Computed values

[r2SCAN] cubic rhodium aluminide (RhAl) [Pm-3m, #221], I_i, most stable site, I next to 2 Al and 4 Rh, host Al displaced off the lattice sites: shortest I-Al distance = 2.31 Å, shortest I-Rh distance = 2.41 Å, distance of I from the nearest ideal Al site (a vacated one) = 1.52 Å